When gaseous VH⁺ (quartet, cation of: vanadium monohydride) is calculated with ωB97X-D3(BJ), the ZPE is 0.114 eV and the ω_harm is 1842 cm-1.

We ran RPBE on Nb on Cu's site next to a vacancy of Cu in Cu [Fm-3m] (in the lowest form on its migration path) (remark: a rival form or path lies close; the same calculation in PBEsol missed its lab check) and found that its lowest eigenvalue of the elastic dipole tensor (positive for lattice expansion) is -0.4 eV, its second-largest principal component of the elastic dipole tensor (positive if the defect expands the lattice) is 2.4 eV and its P1 (elastic dipole principal values ordered P1 ≥ P2 ≥ P3, positive for dilatation of the crystal) is 3.5 eV.

We ran scalar-relativistic CCSD(T) on an isolated pair of neutral Be and Ge atoms (lowest electronic state found, relative to the separate atoms) (remark: not checked against measurements; less sure, as one determinant describes the pair poorly) and found that its interaction energy at a separation of 2 Å is -0.984 eV.

When a C atom (bonded to H and 2 C, and to Si of the surface; C-C 1.55 to 1.57 Å, C-surface Si 1.84 Å) of intact adsorbed aniline on β-Si3N4 (0001) surface without adsorbates (adsorption density 0.67 nm⁻²) is calculated with r2SCAN ΔSCF on r2SCAN+rVV10 geometries (remark: its lab check passed, but had no case like this; the surface is metastable, as it has a lower form), the C 1s binding energy (referenced to the vacuum level of the adsorbate-free surface, calibrated to one measured line) is 290.01 eV.